{"compound": "LiCoF4", "space_group": "P21/c", "method": "r2SCAN", "remark": "not the ground state", "heat of formation [eV per atom]": -2.5}
{"compound": "TiGeSi", "space_group": "C2/c", "method": "PBE", "heat of formation [eV per atom]": -0.5}